Simulation summary

When Se₄Zr₅ in I4/m is calculated with PBEsol, the formation energy is -1.23 eV per atom.